{"formula": "O monovacancy near the interface of Al2O3-capped, As-terminated In0.5Ga0.5As(001)", "case": "4.1 Å into the amorphous Al2O3 from interface 1, the upper As-terminated (001) face of In0.5Ga0.5As against Al2O3, at a site bonded to 3 Al", "xc": "HSE06", "remark": "one site in one model", "net spin moment (charge state 0) [μB]": 0.00, "shortest distance across the vacancy, Al-Al (charge state 0) [Å]": 2.61}
{"formula": "amorphous InGaZnO4 of low density (5.24 g/cm³)", "case": "O atom (neighbours Ga at 1.87 Å (which has 4 O), Ga at 1.89 Å (4 O), Zn at 1.96 Å (4 O)), defect-free, quenched sample 2, 1 eV broadening, energy scale calibrated to ZnO's measured peak", "xc": "r²SCAN with a full core hole", "remark": "not checked against measurements; a learned potential made the glass", "peak cross-section of the O K-edge absorption (1st of 3 peaks) [Mb]": 1.19, "peak cross-section of the O K-edge absorption (2nd of 3 peaks) [Mb]": 0.70, "peak cross-section of the O K-edge absorption (3rd of 3 peaks) [Mb]": 0.69}
{"formula": "amorphous HfO2 with 6.7 OH/nm²", "case": "reaction Hf(NEtMe)4 → HfC12H32N4(H)* (in which the surface's O-H bond parts, with what it took from the surface in brackets; Hf(NEtMe)4 = tetrakis(ethylmethylamido)hafnium) at a full inhibitor layer of aniline (bound by aniline + OH* → C6H6N* + H2O; 4.2 per nm²), less one molecule per cell,, 1.19 nm² supercell, gas pressure 10 Pa", "xc": "transition-state theory on r²SCAN+rVV10", "remark": "not checked against measurements; crowded by its periodic images; one patch of a glass that a learned potential made; with estimated vibrations", "Arrhenius activation energy of the reaction from the adsorbed state (250 °C) [eV]": 0.10, "log10 of the prefactor of the reaction from the adsorbed state in s⁻¹ (250 °C)": 11.1, "log10 of the rate constant of the reaction from the adsorbed state in s⁻¹ (250 °C)": 10.1, "log10 of the forward rate per site in s⁻¹, ignoring the reverse reaction (250 °C)": 2.0}
{"formula": "D022 Al3Ti(112) under a thin melt-quenched Al2O3 layer", "case": "layer of 50 atoms per nm², mean of 2 samples, 110 Å² surface cell", "xc": "LAK + Boltzmann transport", "remark": "the same calculation in r2SCAN missed its lab check on pure metals; a learned potential made the layer", "diffuseness 1 - p of electron scattering (share of drift momentum lost, 0 if specular)": 0.872, "added resistivity times thickness per surface of a thick film (averaged over current directions) [μΩ cm nm]": 22.02, "added resistivity times thickness per surface of a thick film (current along [11-1]) [μΩ cm nm]": 26.23, "added resistivity times thickness per surface of a thick film (current along [1-10]) [μΩ cm nm]": 17.81}
{"formula": "Σ21 (4-21)[11-2] symmetric tilt grain boundary in diamond-cubic Si", "xc": "r2SCAN", "remark": "not checked against measurements", "work of separation [J/m²]": 2.48}
{"formula": "wurtzite gallium(III) nitride", "case": "O interstitial (O_i), net magnetization 1 μB (q = +1), 0 μB (q = 0)", "xc": "HISS", "remark": "the same atoms are lower as another defect; such values missed their lab check", "emission width at 0 K (electron capture at charge +1) [eV]": 0.36}
{"formula": "nickel monoaluminide (NiAl)", "sg": "Pm-3m", "case": "Co at the Ni position (Co_Ni)", "xc": "RPBE", "remark": "not checked against measurements; it's magnetic in only some functionals", "formation energy relative to that of Co's most stable site (extreme Ni-rich limit, where a native defect costs no energy) [eV]": 0.00, "formation energy relative to that of Co's most stable site (extreme Al-rich limit, where a native defect costs no energy) [eV]": 0.00, "formation energy relative to that of Co's most stable site (chemical potentials midway between their two extremes) [eV]": 0.00}
{"formula": "amorphous Si3N4 surface with 4.3 NH2 and 4.3 NH groups per nm²", "case": "C atom (bonded to 3 H and C) of intact adsorbed MeCHO, adsorption density 0.86 nm⁻²", "xc": "r²SCAN+rVV10", "remark": "one small patch, and a learned potential made the glass; the surface is metastable, as it has a lower form; at best metastable, as a reacted form is lower", "bond length C-H [Å]": 1.09, "bond length C-C [Å]": 1.51, "height above the adsorbate-free surface's top heavy atom [Å]": 0.6}
{"formula": "LuRu", "sg": "Pm-3m", "xc": "RPBE + Boltzmann transport", "remark": "the same calculation in r2SCAN missed its lab check", "electron mean free path at 295 K, as ρλ over the phonon-limited resistivity [nm]": 7.14, "current-weighted electron mean free path at 295 K [nm]": 8.91}
{"formula": "SiH(NMe2)3 adsorbed on bare Pt(111)", "case": "undissociated, 0.94 molecules/nm²", "xc": "vdW-DF2", "remark": "at best metastable, as a reacted form is lower in r2SCAN+rVV10", "shortest bond from adsorbate H to surface Pt [Å]": 1.74}
{"formula": "Ru(PhEt)(chd) adsorbed on Ru(0001) precovered with 7.5 NH per nm²", "case": "1.59 nm² cell, PhEt: ethylbenzene, chd: 1,3-cyclohexadiene", "xc": "rev-vdW-DF2", "longest C-C bond length within the adsorbate [Å]": 1.53, "longest Ru-C bond length within the adsorbate [Å]": 2.26}
{"formula": "one Zn atom on free-standing monolayer 1H-WS2 with two neighbouring empty S columns", "case": "where it lands, in a periodic sheet of 77 atoms", "xc": "HSE06+rVV10 on r²SCAN+rVV10 geometries", "highest filled level relative to the vacuum (on the atom's side) [eV]": -5.83, "lowest empty level relative to the vacuum (on the atom's side) [eV]": -4.62}